Ni3CoSe4 (P-43m) was studied in r2SCAN meta-GGA, where its d ln M/d ln V equals 0.95 and its inverse volume compressibility equals 51.9 GPa.
Within r2SCAN meta-GGA, CuCo5Se8 (F-43m) is found to have a cell volume per atom of 17.7 Å3/atom.
Within r2SCAN meta-GGA, Ti6C2ON3 (C2/m) is found to have an average net Bader charge per Ti atom of 1.80 e, an average net Bader charge per C atom of -1.98 e, an average net Bader charge per O atom of -1.44 e and an average net Bader charge per N atom of -1.80 e.
Within r²SCAN+rVV10, Hf3ZrS8 (R-3m) is found to have an average net Bader charge per Hf atom of 2.24 e, an average net Bader charge per Zr atom of 2.20 e and an average net Bader charge per S atom of -1.12 e.